Calculated properties

At the r2SCAN+U level, cubic CsMnF3 (space group Pm-3m) shows an electrons per atom (filled shells, Cs 5p) of 5.9, a band centre from the valence band top (filled shells, Cs 5p) of -6.08 eV, an electrons per atom (filled shells, Mn 3d) of 5.1, a band centre from the valence band top (filled shells, Mn 3d) of -1.45 eV, an electrons per atom (filled shells, F 2p) of 5.8 and a band centre from the valence band top (filled shells, F 2p) of -3.24 eV.
According to r2SCAN, SrPtGaGe₂ (space group I4̄m2, tetragonal) has an electrons per atom (filled shells, Pt 5d) of 9.1, a band centre from the Fermi level (filled shells, Pt 5d) of -3.47 eV, an electrons per atom (filled shells, Ga 4s) of 1.1, a band centre from the Fermi level (filled shells, Ga 4s) of -7.02 eV, an electrons per atom (filled shells, Ga 4p) of 2.2 and a band centre from the Fermi level (filled shells, Ga 4p) of -4.63 eV.